First-principles data

Compound, Space group, Case, expt., Functional, Remark, Total magnetic moment per atom [μB per atom]
Fe3O4, Fd-3m, -, "saturation moment per atom = 0.57 μB (inverse spinel, 0 K, rounded value)", DFT-PBE, not the ground state, 0.9
Ni2EuGe2, I4/mmm, -1% [110] uniaxial strain, -, DFT-PBE, -, 1.4